PET-MAD-S 1.6 (machine-learned potential) run on beta-Ti3Au (Pm-3n), +0.8% biaxial strain in the (001) plane finished: E(ε) − E(0) = 1.768 meV per atom, average in-plane stress (tensile positive) = 2.130 GPa
PBEsol+D3(BJ) run on Ga2AlAs3 (Imm2), uniaxially strained by -0.8% along [010] finished: E(ε) − E(0) = 0.511 meV per atom, applied uniaxial stress (σ > 0 for tension) = -0.918 GPa
DFT (PBE) run on GaAlNP (P3m1), uniaxially strained by -2.4% along [11-20] finished: E(ε) − E(0) = 3.613 meV per atom, applied uniaxial stress (σ > 0 for tension) = -3.181 GPa
DFT (PBEsol) run on MgBiVO5 (P21/c), +0.8% biaxial strain in the (001) plane finished: E(ε) − E(0) = 0.605 meV per atom, average in-plane stress (tensile positive) = 1.040 GPa
MACE-MPA-0 (machine-learned potential) run on Cs2SnI6 double perovskite, +1% isotropic strain within the (110) plane finished: E(ε) − E(0) = 0.440 meV per atom, average in-plane stress (tensile positive) = 0.148 GPa
MACE-MPA-0 (machine-learned potential) run on BiSbTe3, sheet, in-plane strain: +0.75%, biaxial finished: E(ε) − E(0) = 0.743 meV per atom, mean in-plane 2D stress (positive = tensile) = 0.467 N/m
DFT (PBE) run on ZrTi3O8 (Cm), applied [001]–[010] shear of +1.5% (remark: doubtful: the cells may differ in a second way, such as a distortion that only some of them made, so their differences needn't come from the stated change) finished: E(ε) − E(0) = 0.246 meV per atom
DFT (PBEsol) run on HgZnTe2 (R3m), +3% isotropic strain within the (0001) plane finished: E(ε) − E(0) = 13.41 meV per atom, average in-plane stress (tensile positive) = 2.265 GPa
PET-OMat-S (machine-learned potential) run on HfTaS2Te2, sheet, in-plane strain: +1%, biaxial finished: E(ε) − E(0) = 1.659 meV per atom, mean in-plane 2D stress (positive = tensile) = 0.684 N/m
MACE-MPA-0 (machine-learned potential) run on γ-TiAl (P4/mmm), +2% uniaxial strain along [100], other dimensions held finished: E(ε) − E(0) = 4.373 meV per atom, applied uniaxial stress (σ > 0 for tension) = 4.215 GPa
optB88-vdW run on YAgO2 (P63/mmc), +1.2% isotropic strain within the (0001) plane finished: E(ε) − E(0) = 2.627 meV per atom, average in-plane stress (tensile positive) = 2.108 GPa
PET-OMat-S+D3(BJ) (machine-learned potential) run on In3GaSe3S (P3m1), -1.5% isotropic strain within the (0001) plane finished: E(ε) − E(0) = 3.407 meV per atom, average in-plane stress (tensile positive) = -1.348 GPa
GFN1-xTB (tight binding) run on Sn2GeSi (R3m), uniaxially strained by -2% along [0001] finished: E(ε) − E(0) = 2.734 meV per atom, applied uniaxial stress (σ > 0 for tension) = -1.458 GPa
DFT (PBEsol) run on Pb2TiSnO6 (Pmm2), +1.2% isotropic strain within the (001) plane finished: E(ε) − E(0) = 2.725 meV per atom, average in-plane stress (tensile positive) = 2.878 GPa
DFT (PBEsol) run on Pb2ZrTiO6 (Pmm2), +1% isotropic strain within the (010) plane finished: E(ε) − E(0) = 1.349 meV per atom, average in-plane stress (tensile positive) = 1.837 GPa
PET-OMat-S (machine-learned potential) run on Ta4CrC5 (R-3m), -0.5% isotropic strain within the (10-10) plane finished: E(ε) − E(0) = 0.874 meV per atom, average in-plane stress (tensile positive) = -2.641 GPa
DFT (PBE) run on InGaAlP3 (P3m1), uniaxial [1-100] strain of -2.25%, laterally clamped finished: E(ε) − E(0) = 5.001 meV per atom, applied uniaxial stress (σ > 0 for tension) = -3.116 GPa
DFT (PBEsol) run on ScIn2GaO6 (R3), -3% isotropic strain within the (0001) plane finished: E(ε) − E(0) = 23.69 meV per atom, average in-plane stress (tensile positive) = -11.05 GPa
PET-MAD-S 1.6 (machine-learned potential) run on Pb2SSe (R-3m), -1.5% biaxial strain in the (0001) plane finished: E(ε) − E(0) = 2.588 meV per atom, average in-plane stress (tensile positive) = -0.995 GPa
PET-OMat-S (machine-learned potential) run on CaPb2 (P63/mmc), -1% isotropic strain within the (0001) plane finished: E(ε) − E(0) = 1.887 meV per atom, average in-plane stress (tensile positive) = -0.926 GPa
r2SCAN meta-GGA run on rock-salt LiCl, +1.5% isotropic strain within the (110) plane finished: E(ε) − E(0) = 1.770 meV per atom, average in-plane stress (tensile positive) = 1.103 GPa
GFN1-xTB (tight binding) run on GeSi3 (P3m1), -1% isotropic strain within the (10-10) plane finished: E(ε) − E(0) = 2.366 meV per atom, average in-plane stress (tensile positive) = -1.692 GPa
DFT (PBEsol) run on olivine-type MgAl2S4, +2.25% (010) biaxial strain, out-of-plane dimension fixed finished: E(ε) − E(0) = 9.703 meV per atom, average in-plane stress (tensile positive) = 3.526 GPa
DFT (PBEsol) run on C, sheet, in-plane strain: +3%, biaxial finished: E(ε) − E(0) = 57.27 meV per atom, mean in-plane 2D stress (positive = tensile) = 10.98 N/m